Calculated properties

With r2SCAN+rVV10 with HSE06 band edges, we obtain for CdCl2 on SnSb2Te4 an electron barrier from the lower sheet into the upper of 0.872 eV.

Calculations on monolayer InOCl stacked on monolayer BiClTe with r2SCAN+rVV10 with HSE06 band edges yield an electron barrier from the lower sheet into the upper of -0.0132 eV.